Simulation summary

## amorphous Si66Zr22Al12 oxynitride with 66% N
r²SCAN+rVV10 results
remark: a learned potential made the glass; this method failed its lab check; its conductivities tend to be low
k_AF (T = 300 K): 1.01 W/m·K
thermal diffusivity at 300 K: 0.477 mm²/s

## amorphous ZnO-SnO2-In2O3 (molar ratio 74.9:22.6:2.6)
r²SCAN+rVV10 results
remark: a learned potential made the glass; this method failed its lab check; its conductivities tend to be low
k_AF (T = 300 K): 0.791 W/m·K
thermal diffusivity at 300 K: 0.297 mm²/s

## amorphous Al2O3–SiO2 (57.5 mol% Al2O3, 42.5 mol% SiO2)
r²SCAN+rVV10 results
remark: a learned potential made the glass; this method failed its lab check; its conductivities tend to be low
k_AF (T = 300 K): 1.23 W/m·K
thermal diffusivity at 300 K: 0.547 mm²/s

## amorphous Ge47As8Se45
r²SCAN+rVV10 results
remark: a learned potential made the glass; this method failed its lab check; its conductivities tend to be low
k_AF (T = 300 K): 0.211 W/m·K
thermal diffusivity at 300 K: 0.141 mm²/s